Mg₃CdS₄ (space group Pmmm); HSE06; theoretical band gap: 2.35 eV